At the r2SCAN+rVV10 level, ferroelectric orthorhombic (Pca2_1) Hf₀.₅Zr₀.₅O₂(111) sandwiched between short-circuited Ir(111) electrodes (6 cation planes thick, ordered alloy, fcc Ir strained to fit the film, abrupt single-domain model, polarization counted from cubic fluorite, with 1/2 O removed and 1/2 N added for each outermost cation at its top interface, polarized away from the top interface, at the interface that the polarization points toward) (remark: not checked against measurements) shows a number of contacts per unit area between film Hf and electrode Ir atoms of 13.3 per nm², a smallest interatomic separation between film-side Hf and electrode-side Ir of 2.94 angstrom and an average Hf–Ir contact length (Hf in the film, Ir in the electrode) of 3.27 angstrom. According to r2SCAN+rVV10, a short-circuited IrO₂(100)/HfO₂(001)/IrO₂(100) capacitor with O-terminated electrodes and monoclinic P21/c HfO₂ (8 cation planes thick, clamped to the polar phase's lattice, twofold axis a along the polar phase's long axis, rutile IrO2 strained to fit the film, abrupt single-domain model, at the wider of its two interfaces) (remark: not checked against measurements; the electrode is strained by up to 5.1%; an electrode reconstructed; the film reconstructed here) has a number of contacts per unit area between film Hf and electrode Ir atoms of 14.0 per nm², a smallest interatomic separation between film-side Hf and electrode-side Ir of 2.76 angstrom and an average Hf–Ir contact length (Hf in the film, Ir in the electrode) of 3.34 angstrom.